First-principles data

* Cd$_{2}$Ca$_{3}$P$_{4}$ (C2/m): PET-OMat-S (machine-learned potential) formation energy -0.77 eV/atom
* Al$_{3}$PdRh$_{2}$ (P4/mmm): PBEsol resistivity times mean free path, ρλ (along c) 9.272 10⁻¹⁶ Ω m², Poisson's ratio (Hill average) 0.323, longitudinal speed of sound in a polycrystal 6.097 km/s, transverse speed of sound in a polycrystal 3.115 km/s, elastic Debye temperature 436.6 K
* WHfSe$_{2}$Te$_{2}$ (P3m1): LDA+SOC density of states within about 0.2 eV of the Fermi level 0.344 states/eV per atom
* TaNa$_{3}$O$_{4}$ (C2/m): SevenNet-l3i5 (machine-learned potential) shear modulus (Hill average) 49.83 GPa, Young's modulus (Hill average) 123.5 GPa, highest zone-centre vibration of the computed cell 700.8 cm⁻¹, Poisson's ratio (Hill average) 0.239, longitudinal speed of sound in a polycrystal 5.215 km/s, transverse speed of sound in a polycrystal 3.055 km/s
* Ga$_{3}$Y (Pm$\bar{3}$m): LDA volume 18.0 Å³/atom
* CsMgSbBr6 (P312), at 1.5 GPa: HSE06 lowest optical phonon at the zone centre (negative if imaginary) 10.33 cm⁻¹
* Li2MgZnH6 (R3): PBEsol volume 8.7 Å³/atom
* MoZn$_{3}$O$_{6}$ (R3), +1% biaxial strain parallel to (0001): RS-DDH calculated smallest direct gap 3.520 eV
* YPdZnGe2 (I-4m2): MACE-MPA-0 (machine-learned potential) lowest optical phonon at the zone centre (negative if imaginary) 38.03 cm⁻¹
* TaZr$_{2}$Se$_{4}$Te$_{2}$ (P3m1): r²SCAN+D3(BJ) density 6.637 g/cm³, mean distance to the nearest neighbour 2.701 Å, lattice constant a 3.750 Å, lattice constant c 19.19 Å, mean distance from the Zr site to its 6 nearest neighbours 2.728 Å
* WMo5 (P-3m1): r2SCAN resistivity from phonons at 300 K (in the basal plane) 5.910 μΩ cm, resistivity from phonons at 300 K (along c) 5.737 μΩ cm, electron-phonon coupling constant λ 0.390, electrons' mean free path at 300 K 13.14 nm
* In$_{2}$AgNaS$_{4}$ (I$\bar{4}$): r2SCAN formation energy -0.83 eV/atom